The etch step (*Si)2(*SiH)Si(OH) + H2O(g) → (*Si)2Si(OH)2 + *SiH2 (H2O breaking the Si-Si dimer bond) on Si(100)-(2×1), with one OH and one H on each dimer, and every OH on the same side of the row (1.18 nm² cell) was studied in transition-state theory on r2SCAN+rVV10 (remark: this method missed its lab check on barriers), where its log10(rate/s⁻¹) per free site, from the gas at 1 Torr and 25 °C equals -12.3, its log10(rate/s⁻¹) per free site, from the gas at 1 Torr and 250 °C equals -6.4, its log10(rate/s⁻¹) per free site, from the gas at 1 Torr and 600 °C equals -3.1, its log10 k_ads→TS (s⁻¹) at 25 °C, adsorbed state as reactant equals -11.7, its log10 k_ads→TS (s⁻¹) at 250 °C, adsorbed state as reactant equals -1.6 and its log10 k_ads→TS (s⁻¹) at 600 °C, adsorbed state as reactant equals 3.8.